Simulation summary

## Ge2NiO6Zn (#15), (0 1 0) surface
r2SCAN results
surface energy γ: 0.88 J/m^2